Simulation summary

r²SCAN+rVV10 run on IrOsSbTeS2 (space group Pca21), (110) surface finished: γ_surf = 1.61 J/m2
DFT (r2SCAN) run on IrGa2 (space group Fm-3m), (311) surface (remark: perhaps lowered by a distortion) finished: γ_surf = 1.17 J/m2